Simulation summary

## Ag₃Te(101̄1) slab (P6₃/mmc, No. 194), film 10.6 angstroms in thickness
hybrid DFT (HSE06) results
remark: doubtful: it includes the strain energy of another functional's geometry
E_surf: 0.2 J/m2